First-principles data

[DFT (PBEsol)] MgCdZnO₃(112̄0) surface (P3m1), 9.3 Å thick film: ionisation energy = 5.13 eV
[DFT (r2SCAN)] α-molybdenum diboride(112̄0) surface, 7.6 Å thick film: specific surface energy = 2.27 J m-2
[HSE06@PBE] ilmenite-type lithium metaarsenate (R3̄), phosphorus replacing oxygen, 1 of 24 replaced (remark: doubtful: the cells may differ in a second way, such as a distortion that only some of them made, so their differences needn't come from the stated change): computed largest Eg near the Fermi energy = 2.276 eV, computed HOMO-LUMO gap = 2.276 eV
[HSE03] potassium tetrachloroplatinate (P4/mmm), neutral chlorine vacancy, supercell of 28 atoms: computed largest Eg near the Fermi energy = 2.003 eV, computed HOMO-LUMO gap = 2.003 eV, net magnetic moment of the simulation cell (spin only) = 1 Bohr magnetons, max. atomic spin moment ms = 0.632 Bohr magnetons
[DFT (r2SCAN)] ZrWC₂(112̄0) surface (P6̄m2), 7.7 Å thick film: computed energy gap = 0.00 eV
[PBE+D3(BJ)] Nb₂SSe₃ (P6̄m2), neutral selenium vacancy (site 2 of 3), supercell of 36 atoms: average outward relaxation of the first-neighbor shell around the defect = 0.227 Å, maximum host-atom displacement Δr_max = 0.507 Å
[DFT (PBE)] Hf₄TiCN₄ (Cm): lattice parameter a = 5.528 Å, b lattice parameter = 3.192 Å, c lattice constant = 13.10 Å
[DFT (LDA)] PbSiGe₂(112̄0) surface (P3m1), 10.6 Å thick film: density of electronic states g(E) within roughly 0.2 eV on either side of the Fermi level = 0.346 states/eV per atom